## TbBiSe₃ in R3m, rhombohedral
HSE06 results
remark: 4f levels left out
theoretical electronic band gap: 1.58 eV

## Th₃Ni₃Sn₄ in I4̄3d, cubic
r2SCAN results
theoretical electronic band gap: 0.00 eV

## barite-type BaSeO₄
HSE06 results
theoretical electronic band gap: 6.16 eV

## Er₂TeS₂ in Immm, orthorhombic, start: r²SCAN
GW (G0W0@r²SCAN) results
remark: 4f levels left out
theoretical electronic band gap: 3.09 eV

## Fe₂Co₂Ga in R3̄m, rhombohedral
r2SCAN results
theoretical electronic band gap: 0.00 eV

## Sr3In(BO3)3 in R-3
HSE06 results
theoretical electronic band gap: 5.60 eV

## LaSeS₅ in P1, triclinic
r²SCAN+rVV10 results
theoretical electronic band gap: 1.30 eV

## CuCdAlS₃ in C222, orthorhombic
HSE06 results
theoretical electronic band gap: 2.34 eV